Computed values

formula & system & functional & remark & initial-state Ga 1s core-level shift (CLS) from the mean Ga binding energy in the defect-free film [eV] & initial-state contribution to the Ga 1s binding energy shift, referenced to the same atom with no defect present [eV] \\
\hline
amorphous multicomponent oxide with In, Ga and Zn cations in a mole ratio of 1:3:2 & Ga atom (neighbours O at 1.82, 1.84, 1.87 and 1.89 Å; nearest metal Zn at 2.81 Å; 2.32 Å from the defect) at interstitial H (charge +1; as a hydroxyl; nearest metals Ga at 2.3 Å, Zn at 2.4 Å, Zn at 2.4 Å, Ga at 2.7 Å and Zn at 2.7 Å) & r²SCAN & not checked against measurements; a learned potential made the glass; without the cell's charged background, about 0.2 eV higher per unit of positive charge; with the core hole its sign may differ & -0.01 & 0.42 \\
amorphous Ga-Zn oxide (Ga:Zn = 2:1) & Ga atom (bonded to 4 O; 3.81 Å from the defect) at an O vacancy holding one H (charge +1; as H on metal; the missing O was bonded to 2 Ga and 1 Zn; nearest metals Ga at 2.1 Å, Zn at 2.4 Å, Ga at 2.5 Å, Ga at 2.6 Å and Zn at 3.2 Å) & r²SCAN & not checked against measurements; a learned potential made the glass; without the cell's charged background, about 0.2 eV higher per unit of positive charge; with the core hole its sign may differ & 0.00 & 0.05 \\
a-GaZnO (Ga:Zn = 1:1) & Ga atom (bonded to 5 O; 3.38 Å from the defect) at an O vacancy holding one H (charge -1; as H on metal; the missing O was bonded to 2 Ga and 1 Zn; nearest metals Ga at 1.8 Å, Ga at 1.8 Å, Zn at 2.4 Å, Zn at 3.0 Å and Zn at 3.3 Å) & r²SCAN & not checked against measurements; a learned potential made the glass; metals trap two of the electrons; without the cell's charged background, about 0.2 eV higher per unit of positive charge; with the core hole its sign may differ & -0.31 & -0.09 \\
amorphous InGaZnO$_{4}$ & Ga atom (with a share of the trapped electrons; neighbours O at 1.89 and 1.95 Å; H at 1.62 Å; nearest metal In at 2.61 Å; 1.59 Å from the defect) at an O vacancy with one H 2.6 Å away (charge -1; as H on metal; the missing O was bonded to 1 In, 1 Ga and 1 Zn; the metals nearest to the vacant site are In at 1.5 Å, Ga at 1.6 Å, Ga at 2.6 Å, Ga at 3.5 Å and Ga at 3.6 Å) & r²SCAN & not checked against measurements; a learned potential made the glass; the structure isn't a minimum in HSE06; metals trap two of the electrons, and in HSE06 such forms are almost never as stable as charge +1; without the cell's charged background, about 0.2 eV higher per unit of positive charge; with the core hole its sign may differ & 0.05 & 0.22 \\